Calculated properties

solid Ti(C11H21Si2)2(NH2) (C11H21Si2 has SMILES C[Si](C)(C)c1cc[c-]([Si](C)(C)C)c1), molecular crystal, space group P21/c, 4 formula units per primitive cell | rev-vdW-DF2 (remark: this method missed its lab check on differences between like compounds; this functional's sublimation energies depend on the pseudopotentials) | E_sub (no ZPE or thermal corrections): 152.4 kJ mol⁻¹ | latent heat of sublimation at 298 K, estimated by subtracting 2RT from the static energy: 147.5 kJ mol⁻¹ | energy cost of breaking up the lattice into free molecules without geometry relaxation: 160.1 kJ mol⁻¹ | conformational energy change from the in-crystal to the relaxed gas-phase geometry: -7.7 kJ mol⁻¹
sublimation Cu4(C6H14PSe2)4(s) → Cu4(C6H14PSe2)4(g) (C6H14PSe2 has SMILES CC(C)P(=[Se])([Se-])C(C)C), molecular crystal, space group P21/c, 4 formula units per primitive cell | r2SCAN-D4//rev-vdW-DF2 (remark: the same calculation in rev-vdW-DF2 missed its lab check on differences between like compounds) | E_sub (no ZPE or thermal corrections): 203.5 kJ mol⁻¹ | latent heat of sublimation at 298 K, estimated by subtracting 2RT from the static energy: 198.5 kJ mol⁻¹ | DFT-D4 dispersion term in the electronic sublimation energy: 152.1 kJ mol⁻¹
sublimation 1/2 Ga2(CH2SiMe3)4(dmae)2(s) → GaC12H32NOSi2(g) (CH2SiMe3 has SMILES C[Si](C)(C)[CH2-]), molecular crystal, space group C2/c, 2 formula units per primitive cell, hypothetical packing copied from the In analogue | rev-vdW-DF2 (remark: this method missed its lab check on differences between like compounds; this functional's sublimation energies depend on the pseudopotentials) | E_sub (no ZPE or thermal corrections): 125.6 kJ mol⁻¹ | latent heat of sublimation at 298 K, estimated by subtracting 2RT from the static energy: 120.7 kJ mol⁻¹
solid Mn(C6H5O)(CO)3 (C6H5O has SMILES [O-]C=C1C=CC=C1), molecular crystal, space group P21/c, 4 formula units per primitive cell | rev-vdW-DF2 (remark: this method missed its lab check on differences between like compounds; this functional's sublimation energies depend on the pseudopotentials) | E_sub (no ZPE or thermal corrections): 100.7 kJ mol⁻¹ | sublimation enthalpy ΔH_sub at 298 K: 94.7 kJ mol⁻¹ | energy cost of breaking up the lattice into free molecules without geometry relaxation: 102.3 kJ mol⁻¹ | conformational energy change from the in-crystal to the relaxed gas-phase geometry: -1.6 kJ mol⁻¹
solid Dy(C12H26N5)(C5H5)2 (C12H26N5 has SMILES CC(C)N=C(N=C(N(C)C)N(C)C)[N-]C(C)C), molecular crystal, space group P-1, 2 formula units per primitive cell | rev-vdW-DF2 (remark: this method missed its lab check on differences between like compounds; this functional's sublimation energies depend on the pseudopotentials) | E_sub (no ZPE or thermal corrections): 149.8 kJ mol⁻¹ | latent heat of sublimation at 298 K, estimated by subtracting 2RT from the static energy: 144.8 kJ mol⁻¹ | energy cost of breaking up the lattice into free molecules without geometry relaxation: 163.9 kJ mol⁻¹ | conformational energy change from the in-crystal to the relaxed gas-phase geometry: -14.1 kJ mol⁻¹
solid Hf(C5H15N2Si)3Cl (C5H15N2Si has SMILES CN(C)[N-][Si](C)(C)C), molecular crystal, space group P21/c, 4 formula units per primitive cell, hypothetical packing copied from the Zr analogue | rev-vdW-DF2 (remark: this method missed its lab check on differences between like compounds; this functional's sublimation energies depend on the pseudopotentials) | E_sub (no ZPE or thermal corrections): 139.5 kJ mol⁻¹ | latent heat of sublimation at 298 K, estimated by subtracting 2RT from the static energy: 134.5 kJ mol⁻¹ | energy cost of breaking up the lattice into free molecules without geometry relaxation: 147.8 kJ mol⁻¹ | conformational energy change from the in-crystal to the relaxed gas-phase geometry: -8.3 kJ mol⁻¹
sublimation Ti2(dmap)2(OiPr)6(s) → Ti2(dmap)2(OiPr)6(g), molecular crystal, space group P-1, 2 formula units per primitive cell, hypothetical packing copied from the Zr analogue, an ordered model of a disordered crystal | PBE0-D4//rev-vdW-DF2 (remark: the same calculation in rev-vdW-DF2 missed its lab check on differences between like compounds; the molecule's bonding changes as it leaves the crystal) | E_sub (no ZPE or thermal corrections): 106.5 kJ mol⁻¹ | latent heat of sublimation at 298 K, estimated by subtracting 2RT from the static energy: 101.5 kJ mol⁻¹ | DFT-D4 dispersion term in the electronic sublimation energy: 169.2 kJ mol⁻¹
solid Li2Pb2(OtBu)6, molecular crystal, space group P21/c, 2 formula units per primitive cell | r2SCAN-D4//rev-vdW-DF2 (remark: the same calculation in rev-vdW-DF2 missed its lab check on differences between like compounds) | E_sub (no ZPE or thermal corrections): 125.6 kJ mol⁻¹ | latent heat of sublimation at 298 K, estimated by subtracting 2RT from the static energy: 120.7 kJ mol⁻¹ | DFT-D4 dispersion term in the electronic sublimation energy: 92.8 kJ mol⁻¹
solid Y(C13H28N3)(C5H5)2 (C13H28N3 has SMILES CC(C)N=C([N-]C(C)C)N(C(C)C)C(C)C), molecular crystal, space group P21/c, 4 formula units per primitive cell | PBE0-D4//rev-vdW-DF2 (remark: the same calculation in rev-vdW-DF2 missed its lab check on differences between like compounds) | E_sub (no ZPE or thermal corrections): 117.5 kJ mol⁻¹ | latent heat of sublimation at 298 K, estimated by subtracting 2RT from the static energy: 112.6 kJ mol⁻¹ | DFT-D4 dispersion term in the electronic sublimation energy: 133.6 kJ mol⁻¹
sublimation In2(NHtBu)2(NMe2)4(s) → In2(NHtBu)2(NMe2)4(g), molecular crystal, space group P21/c, 2 formula units per primitive cell, hypothetical packing copied from the Al analogue | r2SCAN-D4//rev-vdW-DF2 (remark: the same calculation in rev-vdW-DF2 missed its lab check on differences between like compounds; the real compound may be bridged, and far less volatile) | E_sub (no ZPE or thermal corrections): 128.0 kJ mol⁻¹ | latent heat of sublimation at 298 K, estimated by subtracting 2RT from the static energy: 123.1 kJ mol⁻¹ | DFT-D4 dispersion term in the electronic sublimation energy: 85.5 kJ mol⁻¹
sublimation 1/2 Pb2(hmds)2(OiPr)2(s) → PbC9H25NOSi2(g), molecular crystal, space group P-1, 1 formula unit per primitive cell | r2SCAN+rVV10//rev-vdW-DF2 (remark: the same calculation in rev-vdW-DF2 missed its lab check on differences between like compounds) | E_sub (no ZPE or thermal corrections): 162.3 kJ mol⁻¹ | sublimation enthalpy ΔH_sub at 298 K: 158.8 kJ mol⁻¹
solid Cr(C10H14O)(CO)3 (C10H14O has SMILES CCOCCc1ccccc1), molecular crystal, space group P21/c, 4 formula units per primitive cell | rev-vdW-DF2 (remark: this method missed its lab check on differences between like compounds; this functional's sublimation energies depend on the pseudopotentials) | E_sub (no ZPE or thermal corrections): 125.7 kJ mol⁻¹ | sublimation enthalpy ΔH_sub at 298 K: 120.1 kJ mol⁻¹ | energy cost of breaking up the lattice into free molecules without geometry relaxation: 133.9 kJ mol⁻¹ | conformational energy change from the in-crystal to the relaxed gas-phase geometry: -8.2 kJ mol⁻¹
sublimation 1/2 In2(C5H10N)2(Me)4(s) → InC7H16N(g) (C5H10N has SMILES [NH-]C1CCCC1), molecular crystal, space group P21, hypothetical packing copied from the Al analogue | r2SCAN-D4//rev-vdW-DF2 (remark: the same calculation in rev-vdW-DF2 missed its lab check on differences between like compounds; the real compound may be bridged, and far less volatile) | E_sub (no ZPE or thermal corrections): 167.7 kJ mol⁻¹ | sublimation enthalpy ΔH_sub at 298 K: 161.2 kJ mol⁻¹
solid Mg(C7H19Si2)2(C4H10O) (C7H19Si2 has SMILES C[Si](C)(C)[CH-][Si](C)(C)C, C4H10O has SMILES CCOCC), molecular crystal, space group C2221, 2 formula units per primitive cell | r2SCAN+rVV10//rev-vdW-DF2 (remark: the same calculation in rev-vdW-DF2 missed its lab check on differences between like compounds) | E_sub (no ZPE or thermal corrections): 154.4 kJ mol⁻¹ | latent heat of sublimation at 298 K, estimated by subtracting 2RT from the static energy: 149.4 kJ mol⁻¹
solid Zr(C6H6NO)2(OtBu)2 (C6H6NO has SMILES [O-]Cc1ccccn1), molecular crystal, space group P21/c, 8 formula units per primitive cell, hypothetical packing copied from the Ti analogue | rev-vdW-DF2 (remark: this method missed its lab check on differences between like compounds; this functional's sublimation energies depend on the pseudopotentials) | E_sub (no ZPE or thermal corrections): 154.1 kJ mol⁻¹ | latent heat of sublimation at 298 K, estimated by subtracting 2RT from the static energy: 149.1 kJ mol⁻¹ | energy cost of breaking up the lattice into free molecules without geometry relaxation: 164.3 kJ mol⁻¹ | conformational energy change from the in-crystal to the relaxed gas-phase geometry: -10.2 kJ mol⁻¹
solid Er(C11H24N3)(C5H5)2 (C11H24N3 has SMILES CC(C)[N-]C(=NC(C)(C)C)NC(C)C), molecular crystal, space group Pbca, 8 formula units per primitive cell | PBE0-D4//rev-vdW-DF2 (remark: the same calculation in rev-vdW-DF2 missed its lab check on differences between like compounds) | E_sub (no ZPE or thermal corrections): 114.8 kJ mol⁻¹ | latent heat of sublimation at 298 K, estimated by subtracting 2RT from the static energy: 109.9 kJ mol⁻¹ | DFT-D4 dispersion term in the electronic sublimation energy: 125.6 kJ mol⁻¹